First-principles data

compound & symmetry & theory & result \\
\hline
C$_4$H$_6$MnO$_5$ & Pna2$_1$ & DFT-HSE06 & size of the largest magnetic moment inside any manganese atomic sphere 4.22 μ_B \\
CuO$_3$RaSr & C2/m & DFT-HSE06 & size of the largest magnetic moment inside any copper atomic sphere 0.62 μ_B \\
CeLaNa$_2$O$_{12}$Ti$_4$ & C2 & DFT-HSE06 & size of the largest magnetic moment inside any cerium atomic sphere 0.92 μ_B \\
CrF$_6$InV & P312 & DFT-HSE06 & size of the largest magnetic moment inside any chromium atomic sphere 2.46 μ_B; size of the largest magnetic moment inside any vanadium atomic sphere 2.29 μ_B \\
Br$_5$ClNbRb$_2$ & I4mm & DFT-HSE06 & size of the largest magnetic moment inside any niobium atomic sphere 0.63 μ_B \\
AgO$_{14}$P$_4$V$_2$ & P$\bar{1}$ & DFT-HSE06 & size of the largest magnetic moment inside any vanadium atomic sphere 1.53 μ_B \\
GeNa$_2$NpO$_6$ & P4$_2$/m & DFT-HSE06 & size of the largest magnetic moment inside any neptunium atomic sphere 0.84 μ_B \\
manganese orthoarsenate (Mn$_3$(AsO$_4$)$_2$) & P2$_1$/c & DFT-HSE06 & size of the largest magnetic moment inside any manganese atomic sphere 4.22 μ_B \\
Cl$_3$NiTl & P6$_3$/mmc & DFT-HSE06 & size of the largest magnetic moment inside any nickel atomic sphere 1.68 μ_B \\
NiSnBr6 & P-31c & DFT-HSE06 & size of the largest magnetic moment inside any nickel atomic sphere 1.64 μ_B \\
Ba$_2$O$_8$Ti$_3$Y & P4/mmm & DFT-HSE06 & size of the largest magnetic moment inside any titanium atomic sphere 0.42 μ_B \\
FeMn$_3$O$_8$ & R$\bar{3}$m & DFT-HSE06 & size of the largest magnetic moment inside any manganese atomic sphere 2.69 μ_B; size of the largest magnetic moment inside any iron atomic sphere 1.95 μ_B \\
KLiMn$_2$O$_{12}$Si$_4$ & C2/m & DFT-HSE06 & size of the largest magnetic moment inside any manganese atomic sphere 3.26 μ_B \\
AgF$_3$Fr & I4/mcm & DFT-HSE06 & size of the largest magnetic moment inside any silver atomic sphere 0.57 μ_B; size of the largest magnetic moment inside any fluorine atomic sphere 0.10 μ_B \\
MgNi$_2$O$_4$ & I4$_1$/a & DFT-HSE06 & size of the largest magnetic moment inside any nickel atomic sphere 0.87 μ_B \\
BaCrF$_7$Zn & P2$_1$/c & DFT-HSE06 & size of the largest magnetic moment inside any chromium atomic sphere 2.40 μ_B \\